Simulation summary

Within PBE, a (0001)-oriented surface of rhombohedral AuInSn [#166] (thickness t = 15.3 Å) is found to have a density of states within about 0.2 eV of the Fermi level of 0.408 states/eV per atom. Within LDA, a (001)-oriented surface of β-cobalt (thickness t = 3.5 Å) is found to have a density of states within about 0.2 eV of the Fermi level of 1.474 states/eV per atom, a spin polarisation near the Fermi level of -71.85 % and a largest spin moment on one atom of 1.727 μB. The (001) surface of rock-salt TiN [Fm-3m] (10.6 Å film) was studied in PBE, where its density of states within about 0.2 eV of the Fermi level equals 0.440 states/eV per atom. Within r2SCAN, a (110)-oriented surface of tetragonal NiPtSi₂ [#99] (thickness t = 9.2 Å) (remark: doubtful: the cells may differ in a second way, such as a distortion that only some of them made, so their differences needn't come from the stated change) is found to have a density of states within about 0.2 eV of the Fermi level of 0.191 states/eV per atom. A (010)-oriented surface of orthorhombic C₃Ta₂V [#71] (thickness t = 4.4 Å) was studied in r2SCAN, where its density of states within about 0.2 eV of the Fermi level equals 0.405 states/eV per atom. The (100) surface of Ru3Rh4 [C2/m] (13.4 Å film) was studied in PBE, where its density of states within about 0.2 eV of the Fermi level equals 1.342 states/eV per atom. A (001)-oriented surface of C54-titanium disilicide (thickness t = 4.3 Å) was studied in PBEsol, where its density of states within about 0.2 eV of the Fermi level equals 0.778 states/eV per atom. A (112̄0)-oriented surface of trigonal CGeSi₂ [#156] (thickness t = 8.5 Å) was studied in PBE (remark: doubtful), where its density of states within about 0.2 eV of the Fermi level equals 0.165 states/eV per atom. Within PBEsol, the (010) surface of W2MoCrN4 [Cm] (4.2 Å film) is found to have a density of states within about 0.2 eV of the Fermi level of 0.635 states/eV per atom, a spin polarisation near the Fermi level of 25.20 % and a largest spin moment on one atom of 0.846 μB. Within AM05, a (100)-cut slab of NbO₄Ti (approximately 10 Å in thickness, {110}-oriented with respect to the parent tetragonal axes) is found to have a density of states within about 0.2 eV of the Fermi level of 0.429 states/eV per atom. Within PBEsol, a (100)-oriented surface of orthorhombic AuCoGeSi [#31] (thickness t = 5.4 Å) is found to have a density of states within about 0.2 eV of the Fermi level of 0.643 states/eV per atom. A (110)-oriented surface of CsCl-type AuLu (thickness t = 10.0 Å) was studied in PBE, where its density of states within about 0.2 eV of the Fermi level equals 0.706 states/eV per atom. Within rSCAN, a (112̄0)-oriented surface of hexagonal AlB₂ (aluminum diboride) [#191] (thickness t = 6.0 Å) is found to have a density of states within about 0.2 eV of the Fermi level of 0.211 states/eV per atom. Within revPBE, the (0001) surface of Rh3Si2 [P-3m1] (10.1 Å film) is found to have a density of states within about 0.2 eV of the Fermi level of 0.536 states/eV per atom. Within PBEsol, a (112̄0)-oriented surface of rhombohedral Sr₂N (strontium subnitride) [#166] (thickness t = 3.8 Å) (remark: doubtful: the average over energy may be far from the value at the Fermi level itself, and can even change the other way) is found to have a density of states within about 0.2 eV of the Fermi level of 0.378 states/eV per atom. Within r2SCAN, YP [Fm-3m] is found to have a density of states within about 0.2 eV of the Fermi level of 0.082 states/eV per atom. monoclinic Mo₅W [#10] was studied in PBEsol, where its density of states within about 0.2 eV of the Fermi level equals 0.588 states/eV per atom. Within LDA+SOC, a (0001)-oriented surface of dhcp palladium [#194] (thickness t = 6.8 Å) is found to have a density of states within about 0.2 eV of the Fermi level of 2.289 states/eV per atom. A (001)-oriented surface of monoclinic GeSiTi [#13] (thickness t = 4.2 Å) was studied in revPBE, where its density of states within about 0.2 eV of the Fermi level equals 0.460 states/eV per atom. Within PBEsol, a (001)-oriented surface of rutile tungsten dioxide (thickness t = 4.0 Å) is found to have a density of states within about 0.2 eV of the Fermi level of 0.283 states/eV per atom. Within r2SCAN, a (112̄0)-oriented surface of trigonal C₃NbTaTi [#156] (thickness t = 7.7 Å) is found to have a density of states within about 0.2 eV of the Fermi level of 0.359 states/eV per atom. CdI2-type platinum diselenide was studied in LDA, where its density of states within about 0.2 eV of the Fermi level equals 0.261 states/eV per atom. Within r2SCAN+rVV10, the (110) surface of CoRhAl2 [P4/mmm] (10.4 Å film) is found to have a density of states within about 0.2 eV of the Fermi level of 0.297 states/eV per atom, a spin polarisation near the Fermi level of -18.54 % and a largest spin moment on one atom of 1.137 μB. Within LDA, a (100)-oriented surface of tetragonal As₂BaCuNi [#119] (thickness t = 4.2 Å) is found to have a density of states within about 0.2 eV of the Fermi level of 0.601 states/eV per atom.